When the gas-phase reaction MoH2Cp2 + B(OH)(OSiH3)2 → MoH(OB(OSiH3)2)Cp2 + H2 (second reactant: a molecular model of boron's hydroxyl; surface modeled: silica) is calculated with PW6B95-D3(BJ)//ωB97X-D3(BJ) (remark: not checked against measurements), the ΔH‡ (298 K, singlet path, vs. separated reactants) is 161.7 kJ mol⁻¹.

When [Co(C3H6NO2)(H2O)4]⁺ in aqueous solution (octahedral, quartet, ligand bound by 1 amine N and 1 carboxyl O; ligand, in any protonation state: β-alaninate) is calculated with ωB97M-V/SMD//B3LYP-D4 with 12 explicit outer waters, the total IAO charge on the outer water molecules is 0.28 e.

When VOCl3 → VOCl2 + Cl (gas phase) is calculated with r²SCAN-D4//ωB97X-D3(BJ) (remark: not checked against measurements), the D_0 is 3.68 eV.

We ran harmonic transition-state theory on RPBE//rev-vdW-DF2 on scission of surface-bound Ir(C2H5)(CO)3 into surface-bound Ir(CO)3 and C2H5 on Ir(111) (remark: a ligand is bound by another atom than usual; the barrier may be far too high, as the path may not begin at the reactant's lowest pose) and found that its log10(k_1/s⁻¹), forward step, T = 200 °C is -1.4, its log10(k_1/s⁻¹), forward step, T = 300 °C is 1.3 and its log10(k_1/s⁻¹), forward step, T = 400 °C is 3.2.

We ran transition-state theory on rev-vdW-DF2//r²SCAN+rVV10 on the reaction Ru(dmbd)(CO)3 → Ru(dmbd)(CO)2* + CO* (Ru(dmbd)(CO)3 = tricarbonyl(2,3-dimethylbutadiene)ruthenium) at a full inhibitor layer of pyridine (bound by pyridine → C5H4N* + ½ H2; 4.7 per nm²) on Cu (111), bare (A = 1.48 nm², P = 10 Pa) (remark: not checked against measurements; from a constrained structure, not a true saddle; with estimated vibrations) and found that its decadic logarithm of the rate coefficient in s⁻¹ for reaction out of the adsorbed state at 250 °C is -23.1.

We ran PBEsol ΔSCF on r²SCAN+rVV10 geometries on a Cl atom (bonded to B) of intact adsorbed BCl3 on bare NiAl (110) substrate (adsorption density 1.08 nm⁻²) (remark: its lab check passed, but had no case like this) and found that its Cl 2p3/2 XPS peak position on a Fermi-referenced binding-energy scale calibrated with one measured line is 198.85 eV.

We ran r²SCAN + T-matrix and Boltzmann transport on S on O's site in wurtzite ZnO (P63mc) (neutral, 1e20 defects/cm³, averaged over directions) (remark: this method missed its lab check) and found that its phonon thermal conductivity at 300 K with the defect's mass mismatch but unchanged force constants is 47.6 W m⁻¹ K⁻¹ and its lattice thermal conductivity κ_L at 300 K including only the force-constant perturbation of the defect is 41.1 W m⁻¹ K⁻¹.

When the reaction O-H* + SiH2Cl2 → O-SiH2Cl* + HCl on a-Al2O3 with an OH site density of 7.2 sites/nm² (1.11 nm² supercell) is calculated with ωB97M-V//r²SCAN+rVV10 (remark: r2SCAN+rVV10 missed its lab check on barriers; includes a surface proton's move; one patch of a glass that a learned potential made; other bonds change too; the saddle covers only part of the step; the slab has a lower form), the activation barrier relative to the adsorbed state is 0.18 eV.

We ran LAK on r²SCAN geometries on an O atom (bonded to 3 In and 1 Ga at 1.85 to 2.40 Å) in amorphous In-Ga-O with In:Ga = 1:1 (melt-quench model no. 4, without defects) (remark: such values missed their lab check; a learned potential made the glass) and found that its ¹⁷O quadrupole coupling constant (C_Q) is 2.85 MHz.

We ran ωB97M-V//r²SCAN+rVV10 on the reaction SiHCl3(g) + H* → SiHCl2* + HCl(g) (exchange with a surface group; the two bonds swap partners) at a surface Si atom on H-covered Si(110) (1.25 nm² cell) (remark: not checked against measurements) and found that its E_ads of the unreacted molecule (negative = bound) is -0.33 eV, its overall reaction energy, from separated reactants to separated products is 0.80 eV, its energy change from separated reactants to products still adsorbed on the surface is 0.56 eV and its E_des (product) is 0.24 eV.

We ran DD-PBE0 on HSE06 geometries on a Fe_Ga center in GaInO4Zn (P2/m) (Ga and Zn ordered in rows, charge +1, spin 2, about Cs symmetry, nucleus: O with 1 Fe at 1.83 Å and 2 Zn at 2.00 Å, 1.83 Å from the atom with the most spin) (remark: the sign means little, as η is near 1) and found that its quadrupolar coupling constant χ of oxygen-17 is -3.87 MHz.

We ran transition-state theory on r²SCAN+rVV10 on the reaction O-H* + Ru(EtCp)(NC4H4) → O-Ru(EtCp)* + pyrrole (Ru(EtCp)(NC4H4) = (ethylcyclopentadienyl)(pyrrolyl)ruthenium) on amorphous WO3 with 4.1 OH/nm² (model of the native oxide on W) (A = 1.46 nm², P = 10 Pa) (remark: this method missed its lab check on sticking probabilities; one patch of a glass that a learned potential made) and found that its lg(r_net / s⁻¹) per site, competing pathways excluded, T = 150 °C is 3.7, its lg(r_net / s⁻¹) per site, competing pathways excluded, T = 250 °C is 4.1, its lg(r_net / s⁻¹) per site, competing pathways excluded, T = 350 °C is 4.0 and its lg(r_net / s⁻¹) per site, competing pathways excluded, T = 450 °C is 3.8.